CdI2-type VCl2 (space group P-3m1) by r2SCAN-L => site-resolved spin magnetic moment of V 2.40 μ_B